First-principles data

1. polar Pca2_1 Hf0.5Zr0.5O2(001) slab between the (111) faces of two palladium electrodes shorted together, 8 cation planes thick, ordered alloy, fcc Pd strained to fit the film, abrupt single-domain model, polarization counted from cubic fluorite, at the interface that the polarization points toward: r2SCAN+rVV10 (remark: not checked against measurements; the electrode is strained by up to 5.4%) number of contacts from film Hf to electrode Pd, normalized by interface area 15.1 per nm², length of the shortest contact between hafnium in the film and palladium in the electrode 2.79 Å, interatomic distance averaged over Hf(film)···Pd(electrode) contacts 3.07 Å